Computed values

At the r²SCAN+D3(BJ)-ATM level, a neutral Ca monovacancy (VCa) in Ca4Mg in I4/m (in the calcium-rich limit, using a cell of 25 atoms) shows a defect formation enthalpy ΔHf of 1.19 eV.
According to AM05, an In substitutional on Ga (InGa) (8-fold site) in SrLaGa2 in P-1 (1-in-16 replacement) (remark: doubtful: it includes the strain energy of another functional's geometry) has a ΔE_sub of 0.21 eV.
According to r²SCAN+D3(BJ)-ATM, VRu4Ge3 (100) in I4/mmm (d_slab = 10.6 Å) (remark: doubtful: it includes the strain energy of another functional's geometry) has a surface energy γ of 1.64 J m⁻².
At the r²SCAN level, MgCdZn2Se4 (010) in Cm (d_slab = 8.2 Å) shows an IP of 6.12 eV.
According to PBEsol, V5Si in Cmmm has a volume per atom of 12.9 Å³/atom.
At the AM05 level, Ti2TaSi2 (101) in P4/mbm (d_slab = 9.0 Å) shows a DOS within ~0.2 eV of EF of 0.702 states/eV per atom.
At the BEEF-vdW level, VW3Cr4 in P4/mmm shows a DOS within ~0.2 eV of EF of 0.616 states/eV per atom.
At the HSE06 level, V5GaGe2 in I4/mcm shows a calculated electronic band gap of 0.00 eV.
According to r²SCAN+SOC, a neutral Pt-on-Cu antisite (next to 3 Au, 3 Cu and 6 Pt) in Pt3Au2Cu4 in C2/m (36-atom cell, from the pure elements) (remark: doubtful: it includes the strain energy of another functional's geometry) has a defect formation enthalpy ΔHf of 0.14 eV.
According to r²SCAN+rVV10, MgZrSb (100) in P4/nmm (d_slab = 10.8 Å) has a DOS within ~0.2 eV of EF of 0.446 states/eV per atom.
According to r²SCAN+rVV10, zinc-blende gallium(III) phosphide has a calculated largest spacing between adjacent energy levels near the Fermi level of 1.781 eV and a calculated gap between the highest occupied and lowest unoccupied levels of 1.781 eV. Experiment gives GaP (F-43m) a band gap of 2.27 eV (zincblende, 300 K).
According to HSE06, a (100) film of WB (about 10 Å thick, with Fe for the outermost W) has a net spin moment of 0.41 μB/atom.
At the r²SCAN level, Mg substituting for In in HfPd2In in P4/mmm (under +1.6% of biaxial strain in the (001) plane (on the ordered crystal's own axes), 1 in 8) shows a DOS within ~0.4 eV of EF of 0.506 states/eV per atom.
According to PBEsol, LiScSi2O6 (001) in C2/c (d_slab = 5.0 Å) has a surface energy γ of 1.38 J m⁻².
At the r²SCAN+rVV10 level, a neutral O monovacancy (VO) (site 1 of 2) in NaCoNi2O6 in C2/m (relative to the pure elements, supercell of 30 atoms) shows a defect formation enthalpy ΔHf of 2.65 eV.
According to r²SCAN+D3(BJ)-ATM, an As substitutional on O (AsO) (next to 1 Ge) in Bi2Ge3O9 in P6_3/m (1-in-18 replacement) has a total magnetic moment per cell of 1 Bohr magnetons and a maximum local spin moment of 0.386 Bohr magnetons.
According to LDA, Sb on a lattice site (SbFe) in γ-elemental iron (1-in-27 replacement) has a DOS within ~0.4 eV of EF of 1.644 states/eV per atom, a spin polarisation of the electronic states near the Fermi level of -23.81 %, a total magnetic moment per cell of 63.11 Bohr magnetons and a maximum local spin moment of 2.487 Bohr magnetons.
According to HSEsol, a 2D slab of Hf2TiS4Se2 has an electron affinity (EA) of 5.22 eV.
At the r²SCAN level, an In substitutional on Ga (InGa) (site 3 of 3) in Ga7AlAs8 in R3 (1-in-14 replacement) shows a lattice parameter a of 9.904 angstrom, a c lattice constant of 12.09 angstrom, an average nearest-neighbor distance at the 4-coordinate dopant site of 2.636 angstrom and a relative change in mean atomic volume of 1.359 %.
According to LDA, BaSrCu2Si2 (11-20) in P-3m1 (d_slab = 4.1 Å) has a calculated electronic band gap of 0.00 eV.
According to LDA, a Ga substitutional on Al (GaAl) in C11b Cr2Al in I4/mmm (1-in-9 replacement) (remark: doubtful: the average over energy may be far from the value at the Fermi level itself, and can even change the other way) has a DOS within ~0.4 eV of EF of 0.790 states/eV per atom.
According to rev-vdW-DF2, BiSb3SeTe5 in Pm has a volume per atom of 32.3 Å³/atom.
According to r²SCAN+SOC, BaCuSe2 (001) in P4/nmm (d_slab = 9.4 Å) has a DOS within ~0.2 eV of EF of 0.460 states/eV per atom.
At the HSEsol level, an In substitutional on Sn (InSn) (site 1 of 4) in SrY2Sn9 in P4/mmm (1-in-18 replacement) shows a DOS within ~0.4 eV of EF of 0.386 states/eV per atom.
According to r²SCAN, a Pb substitutional on Al (PbAl) (site 2 of 3) in La2PtCu3Al4 in C222 (1-in-12 replacement) has a ΔE_sub of 0.42 eV.
According to PET-OMAD-S (machine-learned potential), InGa4As3Sb2 (11-20) in R3m (d_slab = 6.3 Å) has a surface energy γ of 0.54 J m⁻².
At the r²SCAN+D3(BJ)-ATM level, a S substitutional on O (SO) (site 1 of 3) in Sr2CaWO6 in P2_1/c (1-in-24 replacement) shows a ΔE_sub of 3.61 eV.
At the optB88-vdW level, a neutral Y monovacancy (VY) in YMn2Ge2 in I4/mmm (25-site supercell) shows a DOS within ~0.4 eV of EF of 0.827 states/eV per atom, a spin polarisation of the electronic states near the Fermi level of -23.34 %, a total magnetic moment per cell of 23.85 Bohr magnetons and a maximum local spin moment of 2.523 Bohr magnetons.
According to r²SCAN, Ga3AlN3As in Pm has an incompressibility of 144 GPa.
According to r²SCAN, a neutral Sr vacancy in Sr2IrPt3Al4 in P-4m2 (30-atom cell, from the pure elements) has a defect formation enthalpy ΔHf of 3.27 eV.
According to HSE06, a Sn substitutional on Sb (SnSb) in Hf3Sb in P1 (1-in-8 replacement) (remark: doubtful: it includes the strain energy of another functional's geometry) has a ΔE_sub of 0.64 eV.
According to HISS, Al27Cu2Ni16 in C2/m (closely spaced dopants) (remark: doubtful: it includes the strain energy of another functional's geometry) has a pair interaction energy E_int (negative values indicate attraction) of 0.033 eV.